Compound; Symmetry; Method; m_e* [m0]
Co4(C2O4)(PO4)2·2H2O; P21/c; r²SCAN+U+rVV10; 13.00
orthorhombic Li1 Pb2 S5 U1; Cmc2₁; r²SCAN+rVV10; 10.00
orthorhombic RbH₂AsO₄; -; r²SCAN; 0.53
EuInBr3; Cmcm; r²SCAN+rVV10; 0.47
ZrW2O8; P-3m1; r²SCAN+rVV10; 0.91
tetragonal Ca1 Li2 O4 Ti1; I4̄2m; r²SCAN; 4.60
Na2Ba4Ru2O11; Amm2; r²SCAN; 9.00
rhombohedral Ce1 Rb1 S1 Te1; R3m; r²SCAN+rVV10; 22.00
monoclinic C₁₉H₁₄Cl₂O₃; P2₁; r²SCAN+rVV10; 6.40
monoclinic C₇H₃KN₂O₆; C2/c; r²SCAN+rVV10; 4.30
monoclinic CaC₂O₄·H₂O; P2₁/c; r²SCAN+rVV10; 5.70
orthorhombic Pr(ClO₃)₃·2H₂O; P2₁2₁2₁; r²SCAN+rVV10; 8.40
monoclinic Na3 Np1 Sb2 Se6; C2/m; r²SCAN+rVV10; 0.70
orthorhombic Ag1 Ba1 Pu1 S3; Cmcm; r²SCAN+rVV10; 5.70
cubic F3 Pd1 Tl1; Pm3̄m; r²SCAN; 1.10
C9H10ClNO5S; P-1; r²SCAN+rVV10; 6.90
monoclinic F8 Gd2 Pb1; C2/m; r²SCAN; 21.00
tetragonal Au1 Br5 Cs2; I4mm; r²SCAN+rVV10; 3.20
monoclinic Fe1 Li1 O6 Si2; C2/c; r²SCAN+U; 26.00
TlInF6; P-31c; r²SCAN; 0.50
K2Er2PaS6; C2/m; r²SCAN+rVV10; 1.40
C10H16ClN3O3; P-1; r²SCAN+rVV10; 24.00
orthorhombic yttrium oxyorthogermanate; Pnma; r²SCAN; 0.50
orthorhombic Cl2 Cs5 F1 O1; Cmc2₁; r²SCAN+rVV10; 0.43
monoclinic Au1 La1 S2; Pc; r²SCAN+rVV10; 0.58
triclinic Ni1 O12 Te4; P1; r²SCAN+U; 0.90
rhombohedral Nd4 O14 Ti1 Zr3; R3̄m; r²SCAN; 3.30
rhombohedral Cd3 In2 S3 Se3; R3; r²SCAN+rVV10; 0.20
tetragonal Br4 O3 Rb10; I4/mmm; r²SCAN+rVV10; 0.39
triclinic C₉H₁₀N₃O₉Sm; P1̄; r²SCAN+rVV10; 7.20
monoclinic Ba2 O6 Pb1 Te1; C2/m; r²SCAN; 0.43
trigonal Cl8 Cs1 Ga2 In1; P3̄; r²SCAN+rVV10; 0.60